According to BEEF-vdW, Co2 Ge1 Si1 W1 (Cmcm) has a bulk modulus B0 of 204 GPa.
At the MACE-MPA-0 (machine-learned potential) level, S4 Se4 Sn3 Zr1 (C2/m) shows a bulk modulus B0 of 30 GPa.
At the GGA-PBEsol level, Ba1 O3 Sr3 (R3m) shows a bulk modulus B0 of 41 GPa.
According to r2SCAN+rVV10, Mn1 Te2 (P-3m1) has a bulk modulus B0 of 35 GPa. Experimentally, Mn1 Te2 (pyrite, Pa-3) has a bulk modulus of 32.4 GPa.
At the GGA-PBEsol level, C7 Si5 Ti2 (R3m) shows a bulk modulus B0 of 202 GPa.
At the GGA-PBEsol level, Au3 Ga6 Sr2 (P-62m) shows a bulk modulus B0 of 68 GPa.
At the PET-OMat-S (machine-learned potential) level, Mn5Te6 (R-3) shows a bulk modulus B0 of 39 GPa.
According to MACE-MPA-0 (machine-learned potential), Ni5 Ti3 (Amm2) has a bulk modulus B0 of 155 GPa.
According to r2SCAN meta-GGA, La2 Po1 Te1 (P4/mmm) has a bulk modulus B0 of 54 GPa.
At the GGA-PBEsol level, H6 K2 Li1 Rh1 (Fm-3m) shows a bulk modulus B0 of 34 GPa.
According to PET-OMat-S (machine-learned potential), Ag2 Ga6 La4 Pd1 Pt7 (I-42m) has a bulk modulus B0 of 104 GPa.
According to PET-MAD-S 1.6 (machine-learned potential), F2 Ra2 Te1 (I4/mmm) has a bulk modulus B0 of 25 GPa.